Simulation summary

SevenNet-l3i5 (machine-learned potential) run on MgScAlO4 [R3m], (11-20) slab, 8.2-Å-thick slab finished: surface formation energy = 1.20 J/m²
r2SCAN run on B3N2P [P3m1], (11-20) slab, 5.5-Å-thick slab (remark: doubtful: it includes the strain energy of another functional's geometry) finished: surface formation energy = -0.28 J/m²